DFT results

Compound	Symmetry	Functional	Remark	Result	experiment
Fm-3m Al(100) on F-43m ZrCoBi(100)	-	r²SCAN+rVV10 with HSE06 band edges	this method failed a lab check: a barrier's change between two metals on one substrate	φBn 0.409 eV; φBp 0.887 eV	-
tetragonal InGaSb2(100) [zincblende (110)] grown on tetragonal MgF2(110)	-	r²SCAN+rVV10	-	interfacial work of separation 0.606 J/m2; shortest nearest-neighbour distance across the interface 2.37 angstrom; dipole-induced potential shift at the interface -0.302 eV	-
SiO2	No. 33	DFT (r2SCAN)	-	ρ 2.27 g/cm3; energy relative to competing phases 6 meV/atom; cohesive energy per atom 6.46 eV/atom	SiO2 (phase not stated): cohesive energy = 1864.9 kJ/mol (enthalpy of atomisation at 298 K); SiO2 (tridymite, orthorhombic): density = 2.27 g/cm³
Sr2La10Ga10HfSiO36	No. 143	DFT (r2SCAN)	-	epitaxial strain on GaN(0001) at the optimal symmetry-conserving lattice match 0.1 %; area of the smallest interface cell matching the GaN(0001) substrate to within 2% 26 Å²; lattice mismatch strain with GaN(0001) for the best simple match that retains symmetry 0.1 %; lattice mismatch strain with the GaN(0001) substrate at the best simple match 0.1 %	-
YBiHf2O8	No. 3	DFT (PBEsol)	-	shear modulus μ 41 GPa; Young's modulus (Y) 105 GPa	-
hexagonal C(0001) grown on rhombohedral InF3(01-12), lattice match 2	-	r²SCAN+rVV10	this method failed a lab check: work of separation	interfacial work of separation 0.0753 J/m2	-
F-43m ZnTe(110) on P-4m2 CdZnTe2(112) [zincblende (110)]	-	r²SCAN+rVV10 with HSE06 band edges	-	VBO (ZnTe − CdZnTe2) 0.00481 eV; CBO (ZnTe − CdZnTe2) 0.509 eV	-
Fm-3m Pt(111) on I41/a CaWO4(101)	-	r²SCAN+rVV10 with HSE06 band edges	this method failed a lab check: a barrier's change between two metals on one substrate	φBn 2.63 eV; φBp 2.95 eV	-
monoclinic MgWO4(11-1) grown on monoclinic ZrO2(11-1), lattice match 2	-	r²SCAN+rVV10	-	interfacial work of separation 1.67 J/m2; shortest nearest-neighbour distance across the interface 2.00 angstrom; dipole-induced potential shift at the interface 0.384 eV	-
hexagonal ZnO(11-20) grown on tetragonal HfO2(100), lattice match 2	-	r²SCAN+rVV10	-	interfacial work of separation 1.47 J/m2; shortest nearest-neighbour distance across the interface 1.84 angstrom; dipole-induced potential shift at the interface 0.954 eV	-
oP10-CrB4(101) grown on trigonal BaMg2As2(0001)	-	r²SCAN+rVV10	-	shortest nearest-neighbour distance across the interface 2.25 angstrom; dipole-induced potential shift at the interface 2.25 eV	-
I4/mmm In(110) on Cmc21 Sr2Nb2O7(010)	-	r²SCAN+rVV10	-	shortest nearest-neighbour distance across the interface 2.37 angstrom; dipole-induced potential shift at the interface 0.376 eV	-
AgMg(110) on top of tungsten carbide-structured MoC(10−11)	-	r²SCAN+rVV10	-	interfacial work of separation 2.43 J/m2; interfacial work of adhesion (bounded above by 2γ of the metal) 2.18 J/m2; equilibrium contact angle 0 °; interlayer distance at the interface 2.32 angstrom	-
cubic BaF2(111)/tetragonal GeO2(100) heterojunction, lattice match 2	-	r²SCAN+rVV10 with HSE06 band edges	-	VBO (BaF2 − GeO2) -1.24 eV; CBO (BaF2 − GeO2) 3.84 eV	-
CdAs2	I4122	an estimate of the branch point (r²SCAN+rVV10)	-	branch-point energy EBP above the valence-band edge 0.35 eV	-
orthorhombic Zr2Se(010) grown on trigonal CaZn2As2(0001)	-	r²SCAN+rVV10	-	shortest nearest-neighbour distance across the interface 2.60 angstrom; dipole-induced potential shift at the interface -0.0340 eV	-